isotropic Eliashberg theory in PBEsol predicts that La6YCd (R32) (remark: relaxed again into space group Fm-3m) has an isotropic Eliashberg Tc of 5.5 K. r2SCAN gives NaMo3O8 (Amm2) a magnetization M of 0.00 μB/atom. r2SCAN predicts that Cs2Se2S (Pmc21) has a BTE-calculated LTC along the a axis at 300 K using r2SCAN of 0.41 W/(m·K), a r2SCAN lattice thermal conductivity κL in the b direction at 300 K from the phonon Boltzmann equation of 0.40 W/(m·K), a c-axis lattice thermal conductivity at 300 K from the Boltzmann transport equation with r2SCAN of 0.34 W/(m·K), a thermal-conductivity-weighted median phonon mean free path at 300 K from r2SCAN BTE calculations of 13.1 nm, a directionally averaged lattice thermal conductivity κl at 300 K for a monoisotopic composition (Peierls–Boltzmann equation, r2SCAN) of 0.39 W/(m·K) and a four-phonon scattering fraction for heat-carrying modes at 300 K from the Boltzmann transport equation with r2SCAN of 13.0 %. r2SCAN predicts that CuInP4(131) (F222) (remark: may be polar) has a surface energy γ of 0.77 J/m^2. Boltzmann equation in the hybrid HSE06+D3 gives 2H-WS2 (P63/mmc) (temperature: 300) an average lattice thermal conductivity at 300 K from the Boltzmann transport equation (HSE06) of 153.67 W/(m·K), a HSE06 Boltzmann-transport lattice thermal conductivity κl along the poorest-conducting direction at 300 K of 7.97 W/(m·K), a κph anisotropy ratio (max/min, 300 K, HSE06-BTE) of 28.40, a mean relative phonon linewidth at 300 K (BTE, HSE06) of 0.11 % and a relative coherence contribution to the lattice thermal conductivity at 300 K (BTE, HSE06) of 0.02 %. Measurements on it find a thermal conductivity of 53 W/(m K) (bilayer). r²SCAN+rVV10 predicts that Li2CdBr4 (Cmmm) has a magnetization M of 0.00 μB/atom. r2SCAN predicts that delafossite CuRhO2(11-23) (R-3m) has a surface energy γ of 1.61 J/m^2. r2SCAN gives K2Na4AlO3 (P-1) a shear modulus of 5 GPa and an E of 11 GPa. HSE06 gives LaRh3O6 (Pnma) a calculated band gap Eg of 2.28 eV. r²SCAN+U gives V2SiO4 (Fd-3m) an atomic volume of 10.0 Å³ per atom. Boltzmann equation in r²SCAN gives RaSiO3 (P-1) (temperature: 300) a mean phonon thermal conductivity at 300 K calculated with the r2SCAN functional of 0.77 W/(m·K), a lowest principal lattice thermal conductivity at 300 K from the phonon Boltzmann equation with r2SCAN force constants of 0.64 W/(m·K), a ratio of maximum to minimum directional lattice thermal conductivity at 300 K from the Boltzmann transport equation with the r2SCAN functional of 1.48, a r2SCAN Boltzmann-equation mean phonon linewidth relative to frequency at 300 K of 3.42 % and a wave-like tunneling fraction of the lattice thermal conductivity at 300 K from the Boltzmann transport equation with r2SCAN of 29.17 %. HSE06 with independent particles predicts that LiAgF4 (C2/c) (wavelength: 193) has a linear absorption coefficient at a wavelength of 193 nm from HSE06 hybrid-functional bands of 96.43 per μm, a HSE06 high-frequency dielectric constant in the independent-particle approximation of 2.97 and an Abbe number from the HSE06 band structure of 16.9. r2SCAN predicts that KCoAs (P4/nmm) has a calculated band gap Eg of 0.00 eV. r2SCAN predicts that MgTaVCoIr2Sb3 (Cm) has a ρ of 10.55 g/cm³, a formation energy ΔEcp relative to the most competing phases of 14 meV per atom and a cohesive energy per atom of 5.05 eV atom⁻¹. HSE06 predicts that TlCdSbS3 (Pmn21) (temperature: 300) has a lattice thermal conductivity along the most conductive direction at 300 K from the Boltzmann transport equation with HSE06 of 0.53 W/(m·K), an average lattice thermal conductivity without isotope scattering at 300 K from the Boltzmann transport equation using HSE06 of 0.42 W/(m·K), a 4-phonon scattering normalised by total scattering for heat-transporting modes at 300 K (phonon Boltzmann equation, HSE06 hybrid DFT) of 17.9 %, a thermal-conductivity-weighted median phonon mean free path at 300 K from HSE06 BTE calculations of 16.2 nm, an a-axis lattice thermal conductivity at 300 K (BTE, HSE06) of 0.53 W/(m·K) and a lattice thermal conductivity κb at 300 K from HSE06 BTE calculations of 0.32 W/(m·K). r2SCAN gives ScTi4C4O (I4/m) (spin-orbit: if heavy) a r2SCAN electron-phonon resistivity at 300 K in the lowest-resistivity direction, including any SOC correction of 11.80 micro-ohm cm, a ρ_max/ρ_min over directions (r2SCAN, SOC-corrected where applicable) of 1.72, a Ziman resistivity ρe-ph at T = 77 K (r²SCAN plus SOC correction, if any) of 0.67 micro-ohm cm, a temperature coefficient of resistivity (TCR) due to electron-phonon scattering at 300 K of 0.529 % per K, a r2SCAN Drude scattering time τ of electrons at 300 K, including any SOC correction of 19.4 fs and an unscreened plasma frequency (r2SCAN, spin-orbit corrected where applicable) of 3.92 eV. r²SCAN+U predicts that Ni4TaNb3Sb4O24 (P2) has a shear modulus of 92 GPa and an E of 239 GPa. strained cells' levels (r²SCAN, without spin-orbit coupling) gives α-SnWO4 (temperature: 900, bands: hse06, carriers: electrons, doping: 19) an electron deformation potential of 3.9 eV. r2SCAN gives V3C2H (R-3m) an electrical resistivity at 300 K of 20.9 micro-ohm cm. r²SCAN+U predicts that KPb2MgZnV3O12 (I41/a) has a magnetization M of 0.00 μB/atom. HSE06, on the structure from r²SCAN+rVV10 predicts that alpha-Bi2O2(SeO3) (Aem2) has an electronic contribution to the relative permittivity at the HSE06 level of 4.53. r2SCAN predicts that Ni2B(112) (I4/mcm) (without spin polarization) has a surface energy γ of 2.51 J/m^2. G0W0 with the Bethe-Salpeter equation (from r²SCAN) predicts that LaAgTi2O6 (R32) (remark: estimated for the indirect exciton, with the direct one at 3.08 eV) has a calculated optical energy gap from BSE on top of G0W0 of 2.93 eV. r2SCAN predicts that TiAuGa (R3m) has a shear modulus of 49 GPa and an E of 130 GPa. HSE06 predicts that KCu2SiS2F3 (P-4) has a calculated band gap Eg of 2.08 eV. r²SCAN+rVV10 gives Mg3H4O (P-3m1) (temperature: 300) a four-phonon scattering fraction for heat-carrying modes at 300 K from the Boltzmann transport equation with r2SCAN of 6.0 % and a thermal-conductivity-weighted median phonon mean free path at 300 K from r2SCAN BTE calculations of 25.3 nm. r2SCAN predicts that SiO2 (P42/nmc) has a shear modulus of 80 GPa and an E of 212 GPa. When SiO2 (amorphous) is measured, the Young's modulus is 73 GPa (bulk). When SiO2 (amorphous, silica glass) is measured, the shear modulus is 31.2 GPa. HSE06 gives TlPbTiTaS6 (P21/m) a calculated band gap Eg of 0.96 eV. r2SCAN gives CaPtSn2O6 (Cmmm) a ρ of 7.44 g/cm³, a formation energy ΔEcp relative to the most competing phases of 23 meV per atom and a cohesive energy per atom of 5.03 eV atom⁻¹. r²SCANh predicts that ZnSnS2 (P63mc) has an atomic volume of 23.2 Å³ per atom. r2SCAN predicts that BaSr3In8Ge15 (R3) has a bulk modulus K of 46 GPa. Boltzmann equation in PET-OMat, on a structure that the potential relaxed and DFT didn't gives SrV4O9 (P4/n) (temperature: 300) a wave-like tunneling fraction of κL at 300 K from the Boltzmann transport equation with a machine learning potential of 7.10 %, a Γ_4ph/Γ_total of heat-carrying modes (300 K, BTE, ML potential) of 7.2 %, a Λ50 at 300 K (phonon BTE, MLIP) of 29.4 nm, an aa component of the lattice thermal conductivity tensor at 300 K (phonon Boltzmann equation, ML interatomic potential) of 5.84 W/(m·K), a lattice contribution to the thermal conductivity along b at 300 K (Boltzmann transport, ML interatomic potential) of 5.84 W/(m·K) and a lattice thermal conductivity κL in the c direction at 300 K from the phonon BTE with a machine learning interatomic potential of 2.82 W/(m·K).